First-principles data

Task: estimate the ωB97M-V//ωB97X-D3(BJ) result for the gas-phase oxidative addition Ru(dmbd)(CO)2 + CH4 → RuH(dmbd)(CH3)(CO)2 (dmbd: 2,3-dimethylbutadiene) (remark: this method missed its lab check on transition metals' reaction enthalpies; a species has a lower, rearranged form; the path may end in a higher isomer of the product).
Answer: enthalpy of reaction at 298 K 27.4 kJ mol⁻¹, ΔG_rxn (100 °C, 1 bar) 84.8 kJ mol⁻¹, ΔG_rxn (200 °C, 1 bar) 100.1 kJ mol⁻¹, ΔG_rxn (300 °C, 1 bar) 115.1 kJ mol⁻¹ and ΔG_rxn (400 °C, 1 bar) 129.7 kJ mol⁻¹

Q: What does r²SCAN-D4//PBE0-D3(BJ) give for the gas-phase reaction AlMe3 + H2O → AlMe2(OH) + CH4 (remark: not checked against measurements)?
A: The reaction enthalpy at 298 K is -148.4 kJ mol⁻¹.

Task: estimate the ωB97M-V//ωB97X-D3(BJ) result for the gas-phase reaction Al(CH3CH(CH3)O)(CH3)2 + HOSiH2OSiH2OH → Al(OSiH2OSiH2OH)(CH3CH(CH3)O)(CH3) + CH4 (second reactant: a molecular model of a pair of neighbouring silanols; surface modeled: silica) (remark: not checked against measurements; the new group bends back onto the metal, which a surface may not allow).
Answer: enthalpy of reaction at 298 K -232.6 kJ mol⁻¹, ΔG_rxn (100 °C, 1 bar) -197.0 kJ mol⁻¹, ΔG_rxn (200 °C, 1 bar) -187.7 kJ mol⁻¹, ΔG_rxn (300 °C, 1 bar) -178.4 kJ mol⁻¹ and ΔG_rxn (400 °C, 1 bar) -169.0 kJ mol⁻¹

Task: estimate the r²SCAN-D4//ωB97X-D3(BJ) result for the gas-phase ligand exchange MoO2F2 + SiH2Cl2 → MoO2ClF + SiH2ClF (remark: not checked against measurements).
Answer: enthalpy of reaction at 298 K -43.0 kJ mol⁻¹

Task: estimate the r²SCAN-D4//PBE0-D3(BJ) result for the gas-phase reaction CH3C(CH2)NH2 → CH3C(CH2)NH + H.
Answer: reaction enthalpy at 298 K 353.9 kJ mol⁻¹

Task: estimate the PW6B95-D3(BJ)//ωB97X-D3(BJ) result for the gas-phase reaction Ru(cyclo[CHCHCHCHN])(EtCp) + Si(OH)4 → Ru(OSi(OH)3)(EtCp) + cyclo[CHCHCHCHNH] (second reactant: a molecular model of a silanol, in a model with no Si-H; surface modeled: silica) (remark: not checked against measurements; the new group bends back onto the metal, which a surface may not allow).
Answer: enthalpy of reaction at 298 K 129.0 kJ mol⁻¹

Q: What does r²SCAN-D4//PBE0-D3(BJ) give for the gas-phase reaction SnH3(NCO) → SnH2 + HNCO (remark: not checked against measurements)?
A: The reaction enthalpy at 298 K is 126.4 kJ mol⁻¹.

Task: estimate the r²SCAN-D4//PBE0-D3(BJ) result for the gas-phase reaction Bi(OEt)3 → BiH(OEt)2 + MeCHO (remark: not checked against measurements).
Answer: reaction enthalpy at 298 K 108.1 kJ mol⁻¹